{"formula": "NaSrHoBr₆", "sg": "P3̄1c", "xc": "r2SCAN+rVV10", "abs(C_Q) for Sr [MHz]": 14.7, "highest-frequency Sr NQR line [MHz]": 2.45, "principal component of the electric field gradient at the bromine site [×10²¹ V/m²]": -9.99, "EFG asymmetry parameter η at the Br site": 0.75, "abs(C_Q) for Br [MHz]": 74.6, "highest-frequency Br NQR line [MHz]": 40.7}
{"formula": "HfZrTiIr", "sg": "Imm2", "xc": "r2SCAN", "remark": "metallic, and in good metals electrons carry most of the heat", "K/μ": 2.29, "speed of sound (longitudinal) [km/s]": 4.42, "S-wave velocity V_S [km/s]": 2.32, "mean sound velocity v_m [km/s]": 2.59, "Debye temperature [K]": 293, "amorphous limit of the lattice thermal conductivity [W/m·K]": 0.72}